| compound | symmetry | case | method | remark | result |
|---|---|---|---|---|---|
| Rb2Po3 | Cc | neutral Rb vacancy (site 1 of 2), 30-atom cell, Rb-rich | GGA-PBEsol | - | formation energy 2.39 eV |
| NiLaO3 | R-3c, #167 | Na incorporated on the La sublattice, substituted fraction x = 1/8 | PBEsol+DMFT | - | largest lasting moment of a d shell in the paramagnet 0.435 μB; largest instantaneous moment of a d shell 1.304 μB |
| K2Li2HfSe4 | C2/m | - | r²SCAN | doubtful | hole mass (harmonic mean over directions) 0.598 m_e |
| Sc3SiS2 | C2/m | In substituting for Sc (site 1 of 2), 1 in 15 | r²SCAN+SOC | - | substitution energy 3.48 eV |
| AlRh3Ca2 | R-3m, #166 | Zn incorporated on the Al sublattice, substituted fraction x = 1/4 | r²SCAN+SOC | doubtful: it includes the strain energy of another functional's geometry | substitution energy 0.88 eV |
| Hf3Zr3MnSn2 | P-62m | As substituting for Sn, 16.7% As | rev-vdW-DF2 | - | density of states within about 0.4 eV of the Fermi level 1.015 states/eV per atom |
| MgBa2B2S6 | C2/m, #12 | - | PET-MAD-S 1.6 (machine-learned potential) | - | formation energy -1.52 eV per atom |
| Zr3Hf2Se10 | C2/m, #12 | 2D form, 2-layer slab | rVV10 | - | electron affinity 5.24 eV |
| La3SeS2 | P-3m1, #164 | neutral S vacancy, 24-atom supercell | GGA-PBEsol | - | density of states within about 0.4 eV of the Fermi level 0.608 states/eV per atom |
| CoAl6Ge2 | P-62m | - | HSE06 | - | density of states within about 0.2 eV of the Fermi level 0.165 states/eV per atom |
| ScGeO | P4/nmm | N substituting for O, 1 in 8 | HSE06 | doubtful | density of states within about 0.4 eV of the Fermi level 0.149 states/eV per atom |
| GaIr2Ti | I4/mmm, #139 | (100) facet, 8.1 Å thin film | BLYP | - | work function 4.14 eV |